Computed values

Pb3I5Cl (P-1); DFT (PBE); crystal density 3.73 g cm⁻³; signed distance to the hull of all other phases (positive above) 19 meV atom⁻¹; E_coh per atom 2.61 eV atom⁻¹
La2CoSn4 (P-1); r2SCAN meta-GGA; crystal density 7.24 g cm⁻³; signed distance to the hull of all other phases (positive above) -6 meV atom⁻¹; E_coh per atom 4.29 eV atom⁻¹; density of states at the Fermi level 0.35 per eV per atom
TlPbAcSe6 (I4cm); r2SCAN meta-GGA; crystal density 6.92 g cm⁻³; E_coh per atom 3.49 eV atom⁻¹
MoAs3 (P21/m); r2SCAN meta-GGA; crystal density 6.82 g cm⁻³; signed distance to the hull of all other phases (positive above) 152 meV atom⁻¹; E_coh per atom 3.61 eV atom⁻¹; density of states at the Fermi level 0.51 per eV per atom
CrMoN2 (P6_3/mmc); r2SCAN meta-GGA; crystal density 7.90 g cm⁻³; E_coh per atom 5.16 eV atom⁻¹; density of states at the Fermi level 0.38 per eV per atom
Cs3Sc2Cl9 (P-3m1); r2SCAN+rVV10; crystal density 3.31 g cm⁻³; signed distance to the hull of all other phases (positive above) 18 meV atom⁻¹; E_coh per atom 4.14 eV atom⁻¹
21R-silicon carbide; DFT (PBE); crystal density 3.17 g cm⁻³; signed distance to the hull of all other phases (positive above) 3 meV atom⁻¹; E_coh per atom 6.41 eV atom⁻¹ [experimental value: SiC (phase not stated): cohesive energy = 1227 kJ/mol (0 K); SiC (α, P63mc): density = 3190 kg/m³ (ceramic)]
LiCa2Tl (Fm-3m); r2SCAN meta-GGA; crystal density 4.26 g cm⁻³; E_coh per atom 2.32 eV atom⁻¹; density of states at the Fermi level 0.503 per eV per atom
TiBeSi (P6_3/mmc); DFT (PBE); crystal density 3.70 g cm⁻³; signed distance to the hull of all other phases (positive above) -7 meV atom⁻¹; E_coh per atom 5.06 eV atom⁻¹; density of states at the Fermi level 0.26 per eV per atom
NaGdIrH6 (F-43m); r2SCAN meta-GGA; crystal density 6.95 g cm⁻³; E_coh per atom 3.46 eV atom⁻¹; density of states at the Fermi level 0.21 per eV per atom
Li4Ni3GaGe2 (R3m); r2SCAN meta-GGA; crystal density 5.62 g cm⁻³; signed distance to the hull of all other phases (positive above) 32 meV atom⁻¹; E_coh per atom 3.44 eV atom⁻¹; density of states at the Fermi level 0.43 per eV per atom
Li3ScBi2 (P-3m1); r2SCAN meta-GGA; crystal density 6.34 g cm⁻³; signed distance to the hull of all other phases (positive above) 9 meV atom⁻¹; E_coh per atom 2.91 eV atom⁻¹; density of states at the Fermi level 0.083 per eV per atom